Simulation summary

Calculations on trigonal GaAlN2 [P3m1] (+2% biaxial strain in the (11-20) plane) with PBE+D3 yield a hole mass (harmonic mean over directions) of 0.548 m_e, an energy relative to the unstrained cell of 10.58 meV/atom and a mean in-plane stress, positive in tension of 7.691 GPa.
With PBE+D3(BJ), we obtain for trigonal SrGaSiH [P3m1] (-2% biaxial strain in the (0001) plane) a hole mass (harmonic mean over directions) of 0.666 m_e.
With r2SCAN+D3(BJ), we obtain for CsCl-type CsBr (at 2 GPa) a hole mass (harmonic mean over directions) of 1.010 m_e.
Calculations on inverse perovskite K3AuO with WC (remark: doubtful) yield a hole mass (harmonic mean over directions) of 2.044 m_e.
Calculations on antifluorite Li2Te (-1.2% uniaxial strain along [111]) with LDA (VWN) yield a hole mass (harmonic mean over directions) of 0.449 m_e.
With r2SCAN meta-GGA, we obtain for tetragonal ScInN2 [I-42d] a hole mass (harmonic mean over directions) of 1.691 m_e.
Calculations on half-Heusler TiNiSn (at 2.5 GPa) with DFT (PBE) yield a hole mass (harmonic mean over directions) of 0.933 m_e.
With DFT (PBE), we obtain for rutile MgF2 (-1% uniaxial strain along [001]) a hole mass (harmonic mean over directions) of 3.001 m_e.